DFT results

the Σ3 (112) symmetric tilt grain boundary about the [1-10] axis in CsCl-type RuAl, with Co substituting for Ru (1.15 solute atoms per nm²) was studied in RPBE (remark: not checked against measurements), where its segregation energy at the most favourable site relative to the corresponding bulk RuAl site, negative if bound equals -0.01 eV.